Computed values

* trigonal ordered Mg0.375Hg0.625S0.625Te0.375 (P3m1, trigonal): PBEsol elastic stiffness coefficient c44 10.45 GPa, Poisson's ratio (Hill) 0.373, vL (polycrystal) 3.317 km s⁻¹, S-wave velocity of the polycrystalline material 1.492 km s⁻¹, θD from elastic constants 165.7 K
* monoclinic ordered Hf0.5Zr0.5V5 (C2/m, monoclinic): PBEsol density of states within about 0.4 eV of the Fermi energy 1.614 states/eV per atom